Computed values

Calculations on Na3LiO4 in Amm2 with SCAN+rVV10 (remark: doubtful: it includes the strain energy of another functional's geometry) yield an energy of mixing ΔE_mix (reference states: LiO and NaO, both in space group P42/mnm) of 24.71 meV per atom.